Calculated properties

Q: What does PBEsol give for tetragonal MgEr₂ (I4/mmm, #139)?
A: The V/N is 29.0 Å3/atom.

Q: What does r2SCAN give for cubic Mn₂As (F4̄3m, #216)?
A: The D(E) averaged from about 0.2 eV below to about 0.2 eV above E_F is 0.591 states/eV per atom, the average Fermi velocity is 3.851 10⁵ m/s, the spin polarization P close to the Fermi level is -43.98 % and the max. atomic spin moment m_s is 3.492 Bohr magnetons.
When Mn2As (tetragonal, P4/nmm) is measured, the ordered moment is 3.5 μB (for Mn, 290 K, Mn II site).

Task: estimate the r2SCAN result for a (110) slab of tetragonal RhPt₅Pd₄ (P4/mmm, #123) (3.9 Å thick layer).
Answer: mean nearest-neighbor separation 2.661 Å, vertical distance between the film's topmost and bottommost nuclei 2.044 Å and shortest nearest-neighbor distance 2.610 Å

Task: estimate the BEEF-vdW result for a (010) slab of monoclinic CaLa₂Ni₄Ga₂ (C2/m, #12) (6.2 Å thick layer).
Answer: D(E) averaged from about 0.2 eV below to about 0.2 eV above E_F 0.836 states/eV per atom

Task: estimate the r2SCAN result for Mn2TiS4 (C2/m) (remark: doubtful).
Answer: lowest Γ-point phonon frequency excluding acoustic modes (imaginary reported as negative) 95.97 cm^-1

Q: What does HSEsol give for neutral V_{C} (site 1 of 4) in orthorhombic SnSi₅C₄Ge₂ (Pmm2, #25) (48-atom supercell)?
A: The D(E) averaged from about 0.4 eV below to about 0.4 eV above E_F is 0.066 states/eV per atom.

Task: estimate the vdW-DF-cx result for a (110) slab of MnP-type VS (8.3 Å thick layer) (remark: doubtful: it includes the strain energy of another functional's geometry).
Answer: surface energy γ 1.86 J m⁻²

Task: estimate the HISS result for the (001) surface of V2Ru2Ga (Cmcm) (8.3 Å film).
Answer: D(E) averaged from about 0.2 eV below to about 0.2 eV above E_F 0.381 states/eV per atom